crystal  system  method  remark  energy barrier for polarization reversal [meV per formula unit]  ΔE(reversed − initial), same dopant site occupancy [meV per formula unit]  c-axis spontaneous polarization, half the polarization change on switching [μC cm⁻²]
polar orthorhombic (Pca21) HfO2 with Be on 6.25% of the cation sites and compensating vacancies on 3.12% of the O sites  stress-free, one quasi-random Hf30Be2O62 cell, uniform polarization reversal with oxygen crossing the cation planes, through Pbcm  r2SCAN  not checked against measurements  171.7  32.1  71.2